formula, system, method, result
gas-phase adduct of RhF6 with HI preceding protonolysis to RhF5I and HF, quartet PES, ωB97X-D3(BJ), S − S(separated reactants) at 298 K and 1 bar -105.6 J/(mol K); r(F-I) for the shorter additional inter-reactant bond 2.39 Å; F–I Mayer bond order (shorter extra bond linking the reactants) 0.33; F–I bond length for the longer additional bond between the two reactants 2.63 Å; F-I Mayer bond index for the longer of the additional bonds between the reactant fragments 0.13; Hirshfeld charge of the first reactant fragment -0.53 e
the product complex of the gas-phase reaction Si(CH3)3(NHSi(CH3)3) + Si(OH)(OSiH3)3 → Si(CH3)3(OSi(OSiH3)3) + Si(CH3)3(NH2), singlet; second reactant: a molecular model of a lone silanol; surface modeled: silica, ωB97X-D3(BJ), S − S(separated reactants) at 298 K and 1 bar -212.0 J/(mol K); Hirshfeld charge of the first reactant fragment 0.16 e
reactant complex of the gas-phase protolysis WOCl4 + (CH3)2NNH2 → WO(CH3N(CH3)NH)Cl3 + HCl, S = 0, ωB97X-D3(BJ), S − S(separated reactants) at 298 K and 1 bar -173.4 J/(mol K); Hirshfeld charge of the first reactant fragment -0.17 e
reactant complex of the gas-phase ligand exchange Ru(C2H5)Cp(CO)2 + AlI3 → RuCpI(CO)2 + Al(C2H5)I2, S = 0, ωB97X-D3(BJ), S − S(separated reactants) at 298 K and 1 bar -188.5 J/(mol K); internuclear distance R(O–Al) of the additional bond between the two reactant fragments 1.97 Å; Mayer bond order for the additional inter-reactant O-Al bond 0.50; Hirshfeld charge of the first reactant fragment 0.24 e
intermediate formed when SnCl2 undergoes gas-phase ligand exchange with BH3 to yield SnHCl and BH2Cl, "2S+1 = 1, both reactant-side and product-side bonds present", ωB97X-D3(BJ), S − S(separated reactants) at 298 K and 1 bar -137.8 J/(mol K); internuclear distance R(Sn–B) of the additional bond between the two reactant fragments 2.74 Å; Mayer bond order for the additional inter-reactant Sn-B bond 0.17; Hirshfeld charge of the first reactant fragment 0.21 e
gas-phase adduct of PtCl2(CO)2 with H2O preceding oxidative addition to form PtH(OH)Cl2(CO)2, S = 0, ωB97X-D3(BJ), S − S(separated reactants) at 298 K and 1 bar -108.7 J/(mol K); Hirshfeld charge of the first reactant fragment 0.02 e
reactant complex of the gas-phase oxidative addition Rh(acac)(cod) + HCl → RhH(acac)(cod)Cl, "singlet; acac: acetylacetonate, cod: 1,5-cyclooctadiene", ωB97X-D3(BJ), S − S(separated reactants) at 298 K and 1 bar -131.2 J/(mol K); Hirshfeld charge of the first reactant fragment 0.09 e
reactant complex of the gas-phase ligand exchange Pt(acac)2 + AlH(CH3)2 → PtH(acac) + Al(acac)(CH3)2, singlet; acac: acetylacetonate, ωB97X-D3(BJ), S − S(separated reactants) at 298 K and 1 bar -174.9 J/(mol K); Hirshfeld charge of the first reactant fragment 0.36 e
the product complex of the gas-phase reaction Hf(CH3)2Cp2 + Si(OH)2(OSiH3)2 → Hf(OSi(OH)(OSiH3)2)(CH3)2Cp + CpH, singlet; second reactant: a molecular model of a geminal silanol; surface modeled: silica, ωB97X-D3(BJ), S − S(separated reactants) at 298 K and 1 bar -169.5 J/(mol K); Hirshfeld charge of the first reactant fragment 0.28 e
an intermediate of the gas-phase silylation RhCl(CO)2 + Si2Cl6 → Rh(SiCl3)(CO)2 + SiCl4, "singlet, whose only reacting bonds are the old Rh-Cl and the new Rh-Si", ωB97X-D3(BJ), S − S(separated reactants) at 298 K and 1 bar -182.4 J/(mol K); internuclear distance R(Rh–Cl) of the additional bond between the two reactant fragments 3.14 Å; Mayer bond order for the additional inter-reactant Rh-Cl bond 0.13; internuclear distance R(Rh–Si) of the additional bond between the two reactant fragments 2.26 Å; Mayer bond order for the additional inter-reactant Rh-Si bond 0.96; Hirshfeld charge of the first reactant fragment 0.12 e
product complex of the gas-phase protolysis Cu(Me-amd) + HCOOH → Cu(HCOO) + HMe-amd, "singlet; HMe-amd: N,N'-dimethylacetamidine, Me-amd: N,N'-dimethylacetamidinate", ωB97X-D3(BJ), S − S(separated reactants) at 298 K and 1 bar -178.8 J/(mol K); Hirshfeld charge of the first reactant fragment 0.39 e
product complex of the gas-phase protolysis CoCp2 + N2H4 → Co(NH2NH)Cp + CpH, doublet state, ωB97X-D3(BJ), S − S(separated reactants) at 298 K and 1 bar -127.3 J/(mol K); Hirshfeld charge of the first reactant fragment -0.06 e; fragment spin population of reactant 1 1.01
product complex of the gas-phase reaction Hf(CH3)2Cp2 + Si(NH2)4 → Hf(NHSi(NH2)3)(CH3)2Cp + CpH, singlet; second reactant: a molecular model of an amino group; surface modeled: silicon nitride, ωB97X-D3(BJ), S − S(separated reactants) at 298 K and 1 bar -148.1 J/(mol K); internuclear distance R(Hf–N) of the additional bond between the two reactant fragments 2.40 Å; Mayer bond order for the additional inter-reactant Hf-N bond 0.38; Hirshfeld charge of the first reactant fragment 0.00 e
complex of AlClF2 with SiH2ClF formed when AlF3 and SiH2Cl2 exchange ligands in the gas phase, S = 0, ωB97X-D3(BJ), S − S(separated reactants) at 298 K and 1 bar -141.6 J/(mol K); Hirshfeld charge of the first reactant fragment -0.09 e
product complex of the gas-phase silylation Pt(CH3)3Cp + SiH4 → Pt(SiH3)(CH3)3 + CpH, S = 0, ωB97X-D3(BJ), S − S(separated reactants) at 298 K and 1 bar -167.2 J/(mol K); internuclear distance R(C–Si) of the additional bond between the two reactant fragments 2.25 Å; Mayer bond order for the additional inter-reactant C-Si bond 0.53; Hirshfeld charge of the first reactant fragment 0.01 e
reactant complex of the gas-phase protolysis Al(CH3CH(CH3)O)(CH3)2 + HCOOH → Al(HCOO)(CH3)2 + CH3CH(CH3)OH, S = 0, ωB97X-D3(BJ), S − S(separated reactants) at 298 K and 1 bar -169.8 J/(mol K); Hirshfeld charge of the first reactant fragment -0.20 e